crystal & space group & theory & permittivity at 633 nm (ε1) & permittivity at 633 nm (ε2) \\
\hline
YScNi2 & Amm2 & r2SCAN meta-GGA & -4.2 & 20 \\
La$_2$Ni$_4$SnAs$_3$ & #115 & r2SCAN meta-GGA & 2.7 & 14 \\
SrRh$_6$P$_4$ & #187 & r2SCAN meta-GGA & 7.1 & 22 \\
Mg$_5$TaIr$_6$ & #71 & r2SCAN meta-GGA & -0.36 & 19 \\
Hf2PdSb & P21/m & r2SCAN meta-GGA & 5.3 & 15 \\
Zr$_3$GaO & #63 & r2SCAN meta-GGA & 5.0 & 17 \\
BaRh2GaP & I4mm & r2SCAN meta-GGA & 0.14 & 14 \\
La$_3$BiPN & #11 & r2SCAN+rVV10 & 9.9 & 8.1 \\
Ti$_4$MoFe$_3$ & #123 & r2SCAN meta-GGA & 10 & 38 \\
Ba$_2$PdCu & #11 & r2SCAN meta-GGA & -1.1 & 12 \\
Y5Pd4Al & P4/mmm & r2SCAN meta-GGA & -2.6 & 12 \\
CaAgZn$_2$Al$_2$ & #164 & r2SCAN meta-GGA & -6.8 & 28 \\
Pd$_3$Ag$_4$ & #71 & r2SCAN meta-GGA & -6.7 & 14 \\
Ca$_3$Rh$_2$P$_3$ & #63 & r2SCAN meta-GGA & 1.0 & 11 \\
Ca$_4$CuAg$_3$ & #25 & r2SCAN meta-GGA & -11 & 11 \\
iron platinum & #12 & r2SCAN meta-GGA & -7.4 & 25 \\